Calculated properties

r²SCAN run on BaMnNiP2 [I-4m2] finished: magnetic moment = 0.60 Bohr magnetons per atom